1. Ni4PtAl3 (space group P4/mmm): PBEsol formation energy -0.61 eV per atom
2. TiCrP8 (space group C2): vdW-DF2 (remark: doubtful: it includes the strain energy of another functional's geometry) formation energy -0.21 eV per atom
3. K2TcFCl5 (space group I4mm): r2SCAN+SOC formation energy -1.66 eV per atom
4. alpha-cristobalite GeO2: HSE06 formation energy -1.74 eV per atom; vs lab value: GeO2 (hexagonal, P3121): formation enthalpy -551 kJ/mol (298 K)